Calculated properties

r2SCAN gives Sr₄SeS₃ (C2/m, no. 12) a lattice thermal conductivity in its best direction at 300 K by the Boltzmann equation in r2SCAN of 7.14 W/(m K).